Computed values

According to DFT-LDA, neutral Vac_C (next to 6 Ti) in Ti₆VMoC₄ in #160 (24-atom supercell, referenced to the pure elements) (remark: doubtful: it includes the strain energy of another functional's geometry) has a defect formation enthalpy ΔH_f of 2.88 eV.

At the r2SCAN meta-GGA level, neutral V_Ni (site 2 of 2) in Ni₆InSn in #187 (24-atom supercell, referenced to the pure elements) shows a defect formation enthalpy ΔH_f of 0.76 eV.

At the HSE06 hybrid DFT level, neutral Au_Sc in ScPdAuAg in #119 (32-atom supercell, referenced to the pure elements) (remark: doubtful: it includes the strain energy of another functional's geometry) shows a defect formation enthalpy ΔH_f of 2.11 eV.

At the MS0 level, neutral V_Al (site 3 of 4) in In₂Al₂N₃As in #6 (32-atom supercell, referenced to the pure elements) (remark: doubtful: it includes the strain energy of another functional's geometry) shows a defect formation enthalpy ΔH_f of 5.64 eV.

According to DFT-LDA, a neutral Te vacancy in Pd2AuTe6 in P-31m (27-atom cell, from the pure elements) (remark: doubtful: it includes the strain energy of another functional's geometry) has a defect formation enthalpy ΔH_f of 2.13 eV.

According to r2SCAN+D3(BJ)-ATM, neutral Pd_Sn (site 2 of 3) in Sr₂PdCu₃Sn₄ in #115 (30-atom supercell, referenced to the pure elements) has a defect formation enthalpy ΔH_f of 0.03 eV.

According to r2SCAN meta-GGA, a neutral Ar interstitial in KNaTeBr6 in P312 (27-atom cell, from the pure elements) has a defect formation enthalpy ΔH_f of 0.35 eV.

According to DFT-LDA, neutral Ga_In (site 2 of 3) in In₂GaPAs₂ in #1 (36-atom supercell, referenced to the pure elements) (remark: doubtful: it includes the strain energy of another functional's geometry) has a defect formation enthalpy ΔH_f of -0.04 eV.

At the r2SCAN+SOC level, a neutral Zr vacancy (site 1 of 3) in HfZr5C5 in P-1 (33-atom cell, from the pure elements) (remark: doubtful: it includes the strain energy of another functional's geometry) shows a defect formation enthalpy ΔH_f of 5.41 eV.

At the MACE-MPA-0 (machine-learned potential) level, neutral V_Ca in CaPtN in #131 (24-atom supercell, referenced to the pure elements) shows a defect formation enthalpy ΔH_f of 3.41 eV.

According to r2SCAN+SOC, neutral V_Zn in La₂Zn₂Al₃ in #11 (28-atom supercell, referenced to the pure elements) has a defect formation enthalpy ΔH_f of 1.47 eV.

According to optPBE-vdW, neutral Sn_Sb (site 2 of 2) in Sc₈SnSb₅ in #82 (28-atom supercell, referenced to the pure elements) (remark: doubtful: it includes the strain energy of another functional's geometry) has a defect formation enthalpy ΔH_f of 0.54 eV.

At the DFT (PBEsol) level, neutral V_Ag in Ag₆Al in #148 (Al-rich environment, 28 atoms per supercell) shows a defect formation enthalpy ΔH_f of 0.85 eV.

At the DFT (PBEsol) level, neutral V_Hf (14-fold site) in Hf₃InN in #63 (30-atom supercell, referenced to the pure elements) shows a defect formation enthalpy ΔH_f of 2.82 eV.

At the DFT (PBEsol) level, neutral Inᵢ in La₅InTe₄ in #87 (30-atom supercell, referenced to the pure elements) shows a defect formation enthalpy ΔH_f of 2.53 eV.

According to BEEF-vdW, neutral V_C (next to 2 Hf and 4 Ti) in Hf₃Ti₂C₂N₃ in #44 (50-atom supercell, referenced to the pure elements) (remark: doubtful: it includes the strain energy of another functional's geometry) has a defect formation enthalpy ΔH_f of 1.08 eV.